compound	space group	system	method	result
BaRu$_2$Ge$_2$	#70	-	r2SCAN meta-GGA	lattice constant a 6.478 Å; lattice constant b 10.58 Å; lattice constant c 12.62 Å; density 7.447 g/cm³; mean distance to the nearest neighbour 2.606 Å; shortest distance from Ba to its first shell of neighbours 3.423 Å
As$_2$SO$_2$	#5	biaxially strained by +4.5% in the (001) plane	HSE06+D3	calculated band gap 3.56 eV
IrCoSi$_4$	#166	-	rSCAN	density of states within about 0.4 eV of the Fermi level 0.321 states/eV per atom
RhNiAgTi$_3$	#38	-	r2SCAN meta-GGA	formation energy -0.29 eV per atom